Task: estimate the DFT (LDA) result for trigonal Ga₂AlN₃ (P3m1).
Answer: harmonic mean of the directional hole effective masses 0.496 m0

Task: estimate the GFN1-xTB (tight binding) result for monoclinic ordered CuCl₀.₂₅I₀.₇₅ (Cm) (+1.8% shear, axes [001] and [010]).
Answer: harmonic mean of the directional hole effective masses 1.298 m0, E(ε) − E(0) 0.441 meV/atom and shearing stress 0.285 GPa